Simulation summary

- davemaoite (monocalcium silicate) [Pm3̄m]: HSE06 (on a learned potential's structures, which DFT didn't relax again where its forces were small, with any size correction from that potential's own relaxations, and in HSE06's lattice) HSE06 diffusion barrier for interstitial hydrogen along the most favourable path 0.305 eV
- La16Pd15AuSb32 [I-42m]: r2SCAN+rVV10 E_f -0.98 eV/atom
- YPt₅ [P6/mmm], (213̄1) surface plane: r²SCAN surface energy σ 1.64 J/m^2
- Ba2InO3F [P4/nmm]: r²SCAN V/N 17.4 A^3/atom
- LuPaTc₂ [Fm3̄m]: r²SCAN surface energy of the most stable facet and termination 1.37 J/m^2
- TlCr3S5 [C2/m]: r2SCAN+rVV10 E_f -1.01 eV/atom
- Ba17SrCr12S36 [C2]: HSE theoretical energy gap 2.26 eV
- Ga₂SnTe [I4̄2d], (112) surface plane: r²SCAN surface energy σ 0.59 J/m^2
- Tl2Cu2Zr3S8 [C2/m], neutral S vacancy: r²SCAN change in total cell magnetization due to one vacancy 0.00 Bohr magnetons
- Ti₂Ge₃ [Immm]: r²SCAN E_f -0.40 eV/atom
- Bi₂Mg₄O₉ [P3̄c1], (101̄0) surface plane: DD-RSH-CAM, as a correction to r2SCAN+rVV10 DD-RSH-CAM ionization potential 8.36 eV, DD-RSH-CAM electron affinity 4.33 eV
- Cs2In7Sb [P-4m2]: r2SCAN+rVV10 net magnetic moment μ 0.00 μ_B/atom
- CdAl4As4S [R3m]: r2SCAN+rVV10 ρ 3.97 g/cc, E_compound − E_competing phases -11 meV per atom, cohesive energy 3.82 eV/atom
- strontium dioxide [I4/mmm]: DD-r2SCANH with spin-orbit coupling Eg^dir − Eg (DD-r2SCANH) 0.00 eV
- TcNi [P4/mmm]: r²SCAN root-mean-square Fermi speed ⟨v_F²⟩^(1/2) 4.55 10⁵ m/s, a-axis plasma energy ħω_p 5.85 eV, ωp (E ∥ b) 5.85 eV, intraband plasma frequency for c-axis polarisation 8.60 eV
- cadmium silicon diphosphide [P4̄m2]: HSE theoretical min. direct gap 1.30 eV; vs experiment: CdSiP2 (chalcopyrite, I-42d): smallest direct gap 2.71 eV (90 K, thermoreflectance)